CuPt-ordered AlAs2Ga(11-20), 10.2 Å thick film; WC; electron affinity (EA) 4.27 eV
cubic CdF2(111), 15.8 Å thick film; HSE06@PBE; electron affinity (EA) 4.93 eV; vs measured: CdF2 (fluorite, Fm-3m): electron affinity 4 eV (single crystal, photoemission yield)